Simulation summary

formula	system	method	remark	number of Bader electrons that the electrode gains from the defect	shortest distance across the vacancy, Hf-Hf [Å]
oxygen vacancy in TiN(111)/a-HfO2/TiN(111) stack with oxygen content raised by 5.2 atoms per nm²	3.6 angstrom from the electrode's outer atomic plane at interface no. 1, inside non-crystalline HfO2, bonding partners 4 Hf, 8.6×10¹³ per square centimetre	HSE06 hybrid DFT	one site in one model; includes a false magnetism of the electrode	0.11	3.05